orthorhombic CoFeSi in Pnma, orthorhombic, (101) surface by r2SCAN => surface energy σ 1.84 J/m2
ζ-Ti4N3, (10-14) surface by r2SCAN => surface energy σ 2.20 J/m2
TaNi2Te3 in P21/m, (10-1) surface, no spin by r2SCAN+rVV10 => surface energy σ 0.19 J/m2
tetragonal ZnAg2SiTe4 in I-42m, tetragonal, (001) surface by r2SCAN+rVV10 (remark: may be polar) => surface energy σ 0.92 J/m2
hexagonal Ga3Nb2Zr3 in P63/mcm, hexagonal, (0001) surface by r2SCAN => surface energy σ 2.12 J/m2
tetragonal GaInAg2Te4 in I-4, tetragonal, (101) surface by r2SCAN+rVV10 => surface energy σ 0.42 J/m2
tetragonal InAs2Te in P4/mmm, tetragonal, (101) surface by r2SCAN+rVV10 => surface energy σ 0.14 J/m2
cubic IrAsSe in P213, cubic, (111) surface by r2SCAN (remark: may be polar) => surface energy σ 1.69 J/m2
orthorhombic Sn3Pd5Ba in Cmcm, orthorhombic, (113) surface by r2SCAN => surface energy σ 0.96 J/m2
Mg3Rh2Cd3 in R3m, (10-14) surface by r2SCAN => surface energy σ 0.93 J/m2
tetragonal ordered Sn0.25Ge0.75 in P-4m2, tetragonal, (001) surface by r2SCAN => surface energy σ 0.92 J/m2
triclinic SnIn8Zn7P8S8 in P1, triclinic, (111) surface by r2SCAN => surface energy σ 0.65 J/m2
Ca2CrWO6 in P21/c, (011) surface by r2SCAN => surface energy σ 1.28 J/m2
tetragonal Sr2BaSiO5 in I4/mcm, tetragonal, (101) surface by r2SCAN => surface energy σ 1.03 J/m2
tetragonal Ca2K3Cl7 in I4/mmm, tetragonal, (110) surface by r2SCAN+rVV10 (remark: perhaps lowered by a distortion) => surface energy σ 0.30 J/m2
zinc-blende mercury(II) selenide, (100) surface by r2SCAN+rVV10 => surface energy σ 0.25 J/m2
Ra3Sn2S7 in P21/c, (100) surface by r2SCAN+rVV10 => surface energy σ 0.47 J/m2
Sr4SnO6 in R-3c, (12-32) surface by r2SCAN => surface energy σ 1.07 J/m2
Mg2PdCu3 in R-3m, (21-31) surface by r2SCAN => surface energy σ 1.42 J/m2
monoclinic YLu15O16Se8 in Cm, monoclinic, (120) surface by r2SCAN => surface energy σ 0.75 J/m2
m-gallium monotelluride, (20-1) surface by r2SCAN+rVV10 => surface energy σ 0.13 J/m2
FeB-type zirconium monosilicide, (110) surface by r2SCAN => surface energy σ 1.84 J/m2
antiperovskite GaCr3N, (100) surface, non-spin-polarized by PBEsol => surface energy σ 2.33 J/m2
LiSr2Fe2N3 in C2/c, (111) surface by r2SCAN (remark: may be polar) => surface energy σ 0.78 J/m2